Simulation summary

crystal, symmetry, case, method, remark, result
Sc1 Te1, P63/mmc, (20-21) slab, r2SCAN, -, E_surf 0.6 J/m2
Na1 O1 Rb1, P4/nmm, -, r2SCAN, without LO-TO splitting, ω_max(Γ) 303 cm^-1
Cu2 S3 Si1 Te1 Zn1, Cm, -, HSE06, -, calculated direct gap E_g^dir 1.93 eV
CaGe2O5, Pbam, (201) surface, r2SCAN, -, E_surf 1.1 J/m2